Calculated properties

Calculations on Gd₃In₅O₁₂ (gadolinium indium oxide) in Ia3̄d with DFT (r2SCAN) yield a mean atomic volume of 14.0 Å3/atom.
Calculations on Be4SnS4 in Pm with r2SCAN+rVV10 yield a largest local moment of 0.14 μB, a magnetic polarization J of 0.00 T and a modulus of the electron spin polarization P(E_F) of 0.00 %.
With DFT (r2SCAN), we obtain for Ir3O5 in C2/c (remark: the magnetic order is undecided) a largest local moment of 0.11 μB, a magnetic polarization J of 0.07 T, a modulus of the electron spin polarization P(E_F) of 2 % and an energy of the lowest non-ferromagnetic order relative to the ferromagnetic state of 3 meV per magnetic atom.
With DFT (r2SCAN), we obtain for Hf₄VC₃P₂ in P3̄m1 a largest local moment of 1.20 μB, a magnetic polarization J of 0.00 T, a modulus of the electron spin polarization P(E_F) of 0.00 % and an energy of the lowest non-ferromagnetic order relative to the ferromagnetic state of -76 meV per magnetic atom.
With hybrid DFT (HSE06), we obtain for Co₂SiO₄ in I4̄2d a calculated minimum direct band gap of 4.25 eV.
Calculations on La₂NbO₄ (lanthanum niobium oxide) in R3̄m with DFT (r2SCAN) (remark: the magnetic order is undecided) yield a net spin moment of 0.05 μB per atom.
Calculations on TiCu₃P₂ (titanium copper phosphide) in C2/m with r2SCAN+rVV10 yield a net spin moment of 0.00 μB per atom.
With r2SCAN+rVV10, we obtain for Fe3S4 in Aem2 a ΔE_f of -0.48 eV per atom.